DFT results

beta-Ga2O3, Cu atom occupying a Ga lattice site, on the Ga site with 6 O neighbours at a mean 2.00 Å, net spin 3 μB at charge +1 and 2 μB at charge 0 | HISS (remark: such barriers missed their lab check, and real ones can be far lower) | activation barrier for capture of an electron at charge +1, Marcus model 2.38 eV
gas-phase dissociative ionization e⁻ + C6F12O → i-C3F7⁺ + CF3CF2CO + 2 e⁻, parent molecule: perfluoro(2-methyl-3-pentanone) | ωB97M-V//ωB97X-D3(BJ) | reaction threshold energy from thermochemistry at 0 K 13.18 eV
aqueous-phase oxidation of Ge(OH)3-H at the Ge-H bond by the HO2⁻ anion, 3 further explicit waters, etchant at 1 mol/L, multistep oxidation | DLPNO-CCSD(T)/CBS//B3LYP-D4 plus ωB97M-V/SMD solvation (remark: this method missed its lab check; the change with temperature is unreliable; ωB97M-V's barriers for Ge and SiGe are far above those from measured etch rates) | log10 of the Eyring rate constant per bond (s⁻¹) at 80 °C and 1 M etchant -1.8
perfect crystal of fcc Ir, pulled normal to (113) at 0 K with the lateral lattice held and no shear, in its smallest cell, which allows no slip, tension positive | RPBE | normal traction at 18% strain 45.2 GPa | normal traction at 18.75% strain 45.3 GPa | normal traction at 19.5% strain 45.2 GPa | normal traction at 21% strain 45.0 GPa | normal traction at 24% strain 44.1 GPa | normal traction at 27% strain 42.9 GPa
AlH3(N(CH3)3) adsorbate on the Al-terminated (110) surface of Al3Ti | rev-vdW-DF2 (remark: this method missed its lab check) | adsorption energy E_ads (negative = bound) -1.46 eV | reaction energy to form it from solid aluminum and gaseous CH4, NH3 and H2 1.15 eV
4H-SiC, Fe atom occupying a Si lattice site, 4H polytype, charge 0, spin 2, on the hexagonal site of Si, about Cs symmetry, nucleus: Fe with 4 C at 1.98 Å, part of the defect and with the most spin | PBEsol on HSE06 geometries | net unpaired spin inside the atomic Voronoi polyhedron 3.071 electrons
wz-CoO(0001) with 5.7 bridging OH nm⁻², as a model of the native oxide on cobalt, reaction Ru(tmm)(CO)3 → C7H5O3Ru* + H* (by C-H scission, and then H2O leaves to the gas; Ru(tmm)(CO)3 = tricarbonyl(trimethylenemethane)ruthenium) at a full inhibitor layer of acetylacetone (enol) (bound by Hacac + OH* → C5H7O2* + H2O; 2.8 per nm²), less one molecule per cell,, 1.40 nm² cell | HSE06-D3(BJ)//r²SCAN+rVV10 (remark: not checked against measurements; an unconfirmed saddle; other bonds change too) | saddle-point energy relative to the isolated reactants 0.19 eV | activation energy from the adsorbed state 0.84 eV | transition-state destabilization by the inhibitor (positive if raised), inhibited minus uninhibited surface at their respective best sites -0.08 eV
CH3NH* fragmentation step giving CH3* + NH* on a NiAl(110) slab with an Al/Ni mixed termination | harmonic transition-state theory on optB88-vdW//rev-vdW-DF2 (remark: the same calculation in rev-vdW-DF2 missed its lab check on barriers) | log10 of the rate constant of the forward reaction in s⁻¹ at 200 °C -3.5 | log10 of the rate constant of the forward reaction in s⁻¹ at 300 °C -0.6 | log10 of the rate constant of the forward reaction in s⁻¹ at 400 °C 1.5 | log10 of the reverse reaction rate per site in s⁻¹ at unit coverages and 300 °C -1.8
AbC AcB-stacked antiparallel bilayer PtS2, under a vertical pressure of 8 GPa, sites lettered from the bottom, anions in capitals | optB86b-vdW (remark: not checked against measurements) | change in electrostatic potential from the bottom vacuum to the top vacuum 180.6 mV | rigid-layer shear (C) mode frequency 35.0 1/cm | out-of-plane rigid-layer mode frequency 62.7 1/cm | atom-averaged electrostatic potential of the upper layer minus that of the lower layer 164.0 mV
amorphous InGaZnO4, 12 O atoms (those within 4 Å of the defect) at an O vacancy (charge +2; the missing O was bonded to 2 In and 2 Zn; nearest metals Zn at 2.2 Å, In at 2.4 Å, In at 2.4 Å, Ga at 3.0 Å and Zn at 3.5 Å) | DFT (r2SCAN) (remark: not checked against measurements; a learned potential made the glass; includes a lasting rearrangement of the glass; without the cell's charged background, about 0.2 eV higher per unit of positive charge) | mean initial-state chemical shift in O 1s binding energy with respect to the same sites in the defect-free host 0.17 eV
aqueous cleavage of the Si-H bond of Si(SiH3)(NH2)(OH)-H (a cluster model of silicon with nitrogen) by water, 3 further explicit waters, in pure water, associative path | LC-ωPBE-D3(BJ)/SMD//B3LYP-D4 (remark: this method missed its lab check) | G(reactant complex) − G(separated reactants) at 25 °C 17.5 kJ/mol | Gibbs free energy of the first transition state (Si-O bond formation and 2 H transfers) relative to the separated reactants at 25 °C 56.1 kJ/mol | G(adduct intermediate) − G(separated reactants) at 25 °C -5.2 kJ/mol | free energy of the second transition state (Si–H bond breaking with 2 hydrogen transfers) with respect to the isolated reactants at 25 °C 77.3 kJ/mol | Gibbs free energy of the product complex relative to the separated reactants at 25 °C -86.7 kJ/mol
clean monoclinic HfO2(001), ordered monolayer of the carboxylic acid C7H6O2 (R-COOH → RCOO* + H*, R = phenyl, H* on a surface anion), 3.79 molecules per nm², 2 per cell | rev-vdW-DF2 (remark: not checked against measurements; includes a rearrangement of the surface) | average reaction energy per adsorbate (uncoated surface and gas as reference, negative = favourable) -2.69 eV | area-normalised energy of reaction between the uncoated substrate and the vapour (negative when exothermic) -10.2 eV/nm²
amorphous SiO2 of low density, one CO molecule, at one cell's bottleneck, in a ring of 9 Si and 9 O atoms, centred 2.6 Å from the nearest atom of the undisturbed glass, closest contact C to O 2.75 Å | r²SCAN on r²SCAN+rVV10 geometries (remark: not checked against measurements; the glass is a bond-switching model) | permeation barrier (highest point on the lowest-barrier path through the glass, relative to the free gas) 0.11 eV | diffusion activation energy E_D (maximum along the most favourable pathway through the glass, measured from the most stable site) 0.19 eV
h-BN (P6_3/mmc, #194), Rh atom occupying a B lattice site | hybrid DFT (HSE06) | shortest Rh–N bond length, q = +1 1.85 angstrom | Rh off-site displacement, q = +1 1.11 angstrom | shortest Rh–N bond length, q = 0 1.91 angstrom | Rh off-site displacement, q = 0 1.19 angstrom | shortest Rh–N bond length, q = -1 1.97 angstrom | Rh off-site displacement, q = -1 1.30 angstrom
pristine AlN(10-10), surface Al atom (bonded to 3 N, and to C of the adsorbate; 0.1 Å below the adsorbate-free surface's top heavy atom) beside intact adsorbed MgCp2, coverage 1.08 per nm² | PBEsol ΔSCF on r²SCAN+rVV10 geometries (remark: its lab check passed, but had no case like this; partly dissociated, with a bond stretched by over 18%; its calibration, in a metal, may not carry over) | Al 2p3/2 core ionization energy (relative to the vacuum level of the surface with no adsorbate, calibrated using one experimental peak) 78.26 eV
two-atom system of uncharged N and V in free space, lowest electronic state found, relative to the separate atoms | scalar-relativistic CCSD(T) (remark: not checked against measurements) | interatomic potential energy U(r) at r = 0.8 Å 59.42 eV | interatomic potential energy U(r) at r = 0.9 Å 31.06 eV | interatomic potential energy U(r) at r = 1 Å 15.37 eV | interatomic potential energy U(r) at r = 1.1 Å 6.298 eV | interatomic potential energy U(r) at r = 1.2 Å 0.905 eV | interatomic potential energy U(r) at r = 1.3 Å -2.229 eV
(2×1)-reconstructed Ge(100) surface with each dimer atom capped by a single H, etch step (*Ge)2(*GeH)GeF + HF(g) + NH3(g) → (*Ge)(*GeH)GeF2 + *GeH + NH3(g) (HF breaking the Ge-Ge back bond, with NH3 as the proton's relay), 1.28 nm² cell | r²SCAN+rVV10 (remark: this method missed its lab check on barriers; a higher saddle may lie on the way; the saddle covers only a later part of the step; the saddle covers only part of the step) | reverse barrier from the adsorbed products 0.57 eV
pristine TiN(100), surface Ti atom (bonded to 5 N, and to F of the adsorbate; 0.1 Å above the adsorbate-free surface's top heavy atom; one of 3 alike) beside reacted NF3 (split into N (on N and Ti) and 3 × F (on Ti)), coverage 0.86 per nm² | RPBE ΔSCF on r²SCAN+rVV10 geometries (remark: its lab check passed, but had no case like this; its calibration, in a metal, may not carry over; other products may be lower) | Ti 2p3/2 binding energy (referenced to the Fermi level, calibrated to one measured line) 455.61 eV
homogeneous gas reaction in which MoCl4 oxidatively adds SiH4 to afford MoH(SiH3)Cl4 | transition-state theory with Eckart tunneling on CCSD(T)//ωB97X-D3(BJ) (remark: the same calculation in ωB97M-V missed its lab check on rates; part of the path wasn't followed, so the barrier may be higher; needs a change of spin, so may be far slower; may be far slower at low pressure; a path in another spin may be far faster; its basis overbinds saddles with such heavy atoms, so the barrier is probably too low) | log10 of the singlet-channel high-pressure limiting rate coefficient in cm³ molecule⁻¹ s⁻¹ at 100 °C -30.3 | log10 of the singlet-channel high-pressure limiting rate coefficient in cm³ molecule⁻¹ s⁻¹ at 200 °C -26.8 | log10 of the singlet-channel high-pressure limiting rate coefficient in cm³ molecule⁻¹ s⁻¹ at 300 °C -24.4 | log10 of the singlet-channel high-pressure limiting rate coefficient in cm³ molecule⁻¹ s⁻¹ at 400 °C -22.7
the reaction MoCl3* → MoCl2* + Cl* on Mo(111) | harmonic transition-state theory on RPBE//rev-vdW-DF2 | log10 of the rate constant of the forward reaction in s⁻¹ at 200 °C 11.0 | log10 of the rate constant of the forward reaction in s⁻¹ at 300 °C 11.3 | log10 of the rate constant of the forward reaction in s⁻¹ at 400 °C 11.5 | log10 of the reverse reaction rate per site in s⁻¹ at unit coverages and 300 °C 9.5
beta-Si3N4, defect pair of a Mg atom occupying a Si lattice site and a vacant N site, charge +1, on the N site with 3 Si at 1.73 Å, atom: Si with 3 N at 1.66 Å, 2.5 Å from the defect | HSE06 ΔSCF on r²SCAN geometries (remark: such values missed their lab check; the frozen core may make Si's shifts 10 to 20% too large) | Si 2p core-electron binding energy shift (ΔCEBE) relative to the pristine lattice 1.52 eV
a free-standing (101) film of 5 cation layers cut from tetragonal (P42/nmc) ZrO2, indexed on a 3.6 × 3.6 × 5.2 Å cell, with 4 × (O replaced by NH) on each face per 45 Å² cell | r²SCAN+rVV10 (remark: not checked against measurements) | surface stress component parallel to the 7.19 Å lattice vector (positive = tensile) 2.21 N/m | surface stress σ_s perpendicular to the 7.19 Å cell vector (negative if compressive) 4.05 N/m | magnitude of the surface shear stress along the 7.19 Å cell edge 0.01 N/m
OH-terminated amorphous Ta2O5 (4.7 OH nm⁻²), H2 adsorbed on a full inhibitor layer of bis(dimethylamino)dimethylsilane (bound by SiMe2(NMe2)2 + H* → SiC4H12N* + C2H7N; 3.1 per nm²), 1.27 nm² cell | transition-state theory on optB88-vdW//r²SCAN+rVV10 (remark: r2SCAN+rVV10 missed its lab check on layers' densities and losses; one patch of a glass that a learned potential made; the slab has a lower form) | log10 k_des (k_des in s⁻¹) for desorption of the intact molecule at 150 °C 11.7 | log10 k_des (k_des in s⁻¹) for desorption of the intact molecule at 250 °C 11.7 | log10 k_des (k_des in s⁻¹) for desorption of the intact molecule at 350 °C 11.6 | log10 k_des (k_des in s⁻¹) for desorption of the intact molecule at 450 °C 11.5
a-In2O3, In atom (neighbours O at 2.09, 2.23, 2.24, 2.34 and 2.58 Å; H at 1.83 Å; nearest metal In at 3.19 Å; 1.83 Å from the defect) at an O vacancy holding one H (charge -1; as H on metal; the missing O was bonded to 3 In; nearest metals In at 1.4 Å, In at 1.9 Å, In at 2.3 Å, In at 3.1 Å and In at 3.8 Å) | LAK on r²SCAN geometries (remark: such values missed their lab check, which had only other elements; a learned potential made the glass; metals trap two of the electrons, and in HSE06 such forms are almost never as stable as charge +1; the sign means little, as η is near 1) | ¹¹⁵In quadrupolar coupling constant C_Q 319 MHz | asymmetry η_Q of the quadrupole coupling tensor 0.90
Al(N(CH3)3) adsorbed on Cu(111) | rev-vdW-DF2 | shortest Al–Cu bond length between adsorbate and surface 2.33 angstrom | adsorbate Al–N bond length 2.06 angstrom | longest C-N bond length in the adsorbate 1.49 angstrom
unmodified silver (111), ordered monolayer of the phosphonic acid C10H6F17O3P (R-PO(OH)2 → RPO3H* + ½ H2, R = 1H,1H,2H,2H-perfluorodecyl), 3.47 molecules per nm², 1 per cell | rev-vdW-DF2 (remark: this kind of calculation missed its lab check; such tilts were far too large) | chain tilt with respect to the substrate normal 34 °
CaF2-type NiSi2, W atom occupying a Ni lattice site | RPBE (remark: not checked against measurements) | elastic dipole P, with P_ij = P δ_ij (positive for expansion of the host) 6.8 eV
free-standing monolayer 1H-MoS2 at 4% biaxial tension with two S vacancies, one in each face and as close as possible, plus one adsorbed Mo atom, where it lands | r²SCAN+rVV10 (remark: this method missed its lab check) | atom-to-midplane distance of the sheet 1.34 angstrom
an adlayer of atomic B on Ru(10-15), 1.35 nm² cell | rev-vdW-DF2 (remark: the surface itself rearranges) | adlayer formation energy per adsorbate at 5.9/nm², with gaseous BH3 and H2 as reference states -1.70 eV | adlayer formation energy per adsorbate at 8.9/nm², with gaseous BH3 and H2 as reference states -1.70 eV | adlayer formation energy per adsorbate at 11.8/nm², with gaseous BH3 and H2 as reference states -1.67 eV | adlayer formation energy per adsorbate at 14.8/nm², with gaseous BH3 and H2 as reference states -1.56 eV | adlayer formation energy per adsorbate at 23.6/nm², with gaseous BH3 and H2 as reference states -1.40 eV
the second intermediate in the aqueous cleavage of the Al-O bond of Al(OH)F(H2O)-OAl(OH)2(H2O) (a cluster model of Al2O3) by H2O2 (keeping its O-O bond), 3 further explicit waters, etchant at 1 mol/L, a path on which the metal first binds the new group; at this point: with the bond whole and a new group other than water on the metal | ωB97M-V/SMD//B3LYP-D4 | Wiberg bond index of the Al–O bond to the leaving group 0.38 | IAO atomic charge at the Al centre 1.49 e | leaving-oxygen IAO charge -0.89 e
amorphous indium gallium oxide with an atomic In:Ga ratio of 1:5, In atom (with a share of the trapped electrons; neighbours O at 2.15, 2.15, 2.28 and 2.35 Å; nearest metal In at 2.94 Å; 2.03 Å from the defect) at an O vacancy (charge 0; the missing O was bonded to 2 In and 2 Ga; nearest metals In at 2.0 Å, In at 2.0 Å, Ga at 2.1 Å, Ga at 2.5 Å and Ga at 3.1 Å) | LAK ΔSCF on r²SCAN geometries (remark: not checked against measurements; a learned potential made the glass) | In 3d core-level binding energy shift relative to the In average in the defect-free film -0.42 eV
gaseous SiH2(NCO), name: dihydrido(isocyanato)silicon | ωB97M-V//ωB97X-D3(BJ) (remark: not checked against measurements) | vertical ionization energy 8.46 eV | adiabatic ionization energy (AIE) 7.44 eV | vertical electron affinity 1.25 eV | adiabatic electron affinity (EA_a) 1.95 eV | VDE of the anion 2.56 eV